Compound	Space group	System	Method	Remark	Result
Ga3AlP4	P-43m	Ru-on-Al substitution, chemically ordered alloy	HSE06	-	highest stable charge 1 e; lowest stable charge -2 e
luzonite Ga3AlAs4	P-43m	Cu in an interstitial position, chemically ordered alloy	HSE06	a lower state may be missing; a charge may not be stable; a further charge may be stable; this method missed its lab check	highest stable charge 1 e
alpha-Ga2O3	R-3c	interstitial Pt	r2SCAN with HSE06 band edges	a lower state may be missing; the guest may have taken a host atom's site	highest stable charge 4 e
Ge4SeS3	P-1	Ni in an interstitial position, chemically ordered alloy	HSE06	a lower state may be missing; a further charge may be stable; this method missed its lab check	highest stable charge 2 e
diamond cubic Si	Fd-3m	Zn on Si's site	r2SCAN with HSE06 band edges	a charge may not be stable; a further charge may be stable	highest stable charge 0.00 e
rutile GeO2	P4_2/mnm	Be-on-Ge substitution	DD-RSH-CAM	a further charge may be stable	highest stable charge 0.00 e; lowest stable charge -2 e
InAl3As4	P-43m	Fe in an interstitial position, chemically ordered alloy	DD-RSH-CAM	a lower state may be missing; this method missed its lab check	highest stable charge 2 e; lowest stable charge 0.00 e
InAlP2	P-4m2	Ta-on-In substitution	HSE06	-	highest stable charge 2 e
bixbyite La2O3	-	C-on-La substitution, Wyckoff position 24d, coordinated by 6 O at an average distance of 2.45 Å	r2SCAN with HSE06 band edges	a lower state may be missing; this method missed its lab check	highest stable charge 1 e; lowest stable charge -1 e
tellurantimony (Sb2Te3)	-	B-on-Te substitution, 6c site, 3-fold coordinated by antimony, average site–Sb distance 3.00 Å	r2SCAN+rVV10 with HSE06 band edges	a further charge may be stable; this method missed its lab check	highest stable charge 0.00 e
MgZnSe2	P-4m2	P-on-Se substitution, chemically ordered alloy	HSE06	a charge may not be stable; a further charge may be stable; not checked against measurements	highest stable charge 3 e
zinc blende GaP	-	Ir-on-Ga substitution	DD-RSH-CAM	a charge may not be stable	highest stable charge 2 e